First-principles data

[r²SCAN] Rb2Zr4O9 (R3m): atomic volume = 16 A^3/atom
[r²SCAN] hexagonal VWP2 (No. 194): atomic volume = 14 A^3/atom